First-principles data

According to r2SCAN+rVV10, Ca₂P₂Se₆ [No. 148] (remark: without LO-TO splitting) has a highest phonon wavenumber at q = 0 (without LO–TO splitting) of 488 1/cm.